When Sc<sub>3</sub>Ga (Pm-3m, no. 221) is calculated with GGA-PBEsol, the bulk modulus B<sub>0</sub> is 69 GPa.